Simulation summary

AlCpI2 adsorbed on Al/Ir-terminated IrAl(110) by rev-vdW-DF2 (remark: some starts fell apart, so it may be short-lived) => shortest bond from adsorbate Al to surface Ir 2.44 Å, shortest bond from adsorbate Al to surface Al 2.71 Å, shortest bond from adsorbate C to surface Ir 2.21 Å, shortest bond from adsorbate C to surface Al 2.43 Å, shortest bond from adsorbate I to surface Ir 2.79 Å, longest C-C bond length within the adsorbate 1.53 Å
amorphous In-Ga-Zn oxide (In:Ga:Zn = 1:1:4), 11 O atoms (those within 4 Å of the defect) at interstitial H (charge -1; as H on metal; nearest metals Zn at 1.7 Å, In at 2.0 Å, Zn at 2.4 Å, Zn at 3.1 Å and Ga at 3.3 Å) by DFT (r2SCAN) (remark: not checked against measurements; a learned potential made the glass; usually not the lowest form at this charge; without the cell's charged background, about 0.2 eV higher per unit of positive charge) => mean initial-state O 1s binding-energy shift (relative to the same atoms without the defect) 0.00 eV